First-principles data

Experimentally, LiFePO4 (olivine, Pnma) has an ordered moment of 3.8 μB (for Fe, neutron diffraction). According to r2SCAN+rVV10, beta-LiFePO4 has a largest spin moment on one atom of 3.531 μB.
At the r2SCAN level, the (100) surface of MgPd2Ag6 in C2/m (11.5 Å film) (remark: doubtful) shows a density of states within about 0.2 eV of the Fermi level of 0.327 states/eV per atom.
At the HSE06 level, BeZnGe2As4 in I-42m shows a calculated smallest direct gap of 0.748 eV and a hole mass (harmonic mean over directions) of 0.145 m_e.
At the HSE06 level, the (010) surface of Ba3MoO6 in C2/m (12.1 Å film) (remark: doubtful: the cells may differ in a second way, such as a distortion that only some of them made, so their differences needn't come from the stated change) shows an ionization potential of 5.42 eV.
According to PET-OMat-S (machine-learned potential), Hf2ZrPdNiCuAl3 in Pm has a shear modulus (Hill average) of 53.50 GPa, a Young's modulus (Hill average) of 140.7 GPa, a highest zone-centre vibration of the computed cell of 331.5 cm⁻¹, an energy of mixing from Zr3PdNiCuAl3 and Hf3PdNiCuAl3 in the P-6 structure of -1.724 meV/atom, a Poisson's ratio (Hill average) of 0.315 and a longitudinal speed of sound in a polycrystal of 4.853 km/s.
According to r2SCAN, a (001) film of RuNiSi (about 10 Å thick (on the ordered crystal's own axes), with Ir for the outermost Ni) has a density of states within about 0.2 eV of the Fermi level of 0.835 states/eV per atom.
According to WC, the Y3Pd2Al(101) surface in P4/mmm (film thickness 9.9 Å) has a density of states within about 0.2 eV of the Fermi level of 0.572 states/eV per atom.
At the HSE06 level, the MgCd3STe3(11-20) surface in R3m (film thickness 8.9 Å) shows a mean distance to the nearest neighbour of 2.668 Å, a distance between the film's outermost nuclei of 7.512 Å and a shortest distance between two atoms of 2.475 Å.